Computed values

r2SCAN+rVV10 gives Pd single atom on suspended monolayer h-BN with a single V_B defect (where it lands) (remark: this method missed its lab check) a distance from the sheet's mid-plane of 1.30 Å.
r2SCAN+rVV10 predicts that one Ar atom on free-standing graphene with a six-atom hole (one ring) whose 6 rim atoms each carry one H (at the transition state for passing through) has a distance from the sheet's mid-plane of 0.00 Å, a lateral distance from the defect's centre of 0.00 Å, a Bader charge of Ar of 0.00 e, a shortest distance from the guest Ar to the sheet's H of 2.10 Å, a widening of the opening (mean in-plane move of the nearest atoms away from the guest) of 0.12 Å and a largest displacement of an atom of the sheet of 1.17 Å.
r2SCAN+rVV10 predicts that one Re adatom on free-standing monolayer 1H-MoS<sub>2</sub> with a 21.8° pentagon/heptagon tilt grain boundary (Mo-Mo bonded) (at the transition state for passing through) (remark: the saddle is unconfirmed) has a distance from the sheet's mid-plane of 0.12 Å, a Bader charge of Re of 0.72 e, a Hirshfeld moment of Re of 0.05 μB, a net spin moment of 1 μB, a shortest Re-S distance of 2.43 Å and a shortest Re-Mo distance of 2.55 Å.
r2SCAN+rVV10 predicts that a single Zr adatom on free-standing monolayer h-BN containing a B monovacancy with its 3 edge atoms substituted by O (where it lands) (remark: this method missed its lab check) has a distance from the sheet's mid-plane of 1.77 Å.
r2SCAN+rVV10 predicts that an individual Kr atom on a suspended, defect-free hexagonal bilayer SiO<sub>2</sub> membrane (in its well within the opening) has a distance from the sheet's mid-plane of 0.00 Å, a Bader charge of Kr of 0.01 e, a shortest distance from the guest Kr to the sheet's O of 3.12 Å, a shortest distance from the guest Kr to the sheet's Si of 3.45 Å, a widening of the opening (mean in-plane move of the nearest atoms away from the guest) of 0.03 Å and a largest displacement of an atom of the sheet of 0.08 Å.
r2SCAN+rVV10 predicts that one yttrium atom on a free-standing graphene sheet with a double-vacancy defect (where it lands) (remark: this method missed its lab check) has a distance from the sheet's mid-plane of 1.40 Å.
r2SCAN+rVV10 gives one Zr atom on a free-standing trigonal-prismatic (1H) MoS<sub>2</sub> monolayer lacking one S atom in the upper face and the S atom directly beneath it (where it lands) (remark: this method missed its lab check) a distance from the sheet's mid-plane of 1.98 Å.
r2SCAN+rVV10 predicts that Cu adatom on free-standing 1H-WS<sub>2</sub> monolayer with a WS_6 vacancy, one W removed with all six nearest S (at its deepest site) has a distance from the sheet's mid-plane of 0.00 Å, a Bader charge of Cu of -0.06 e, a Hirshfeld moment of Cu of 0.24 μB, a net spin moment of 5 μB and a shortest Cu-W distance of 2.99 Å.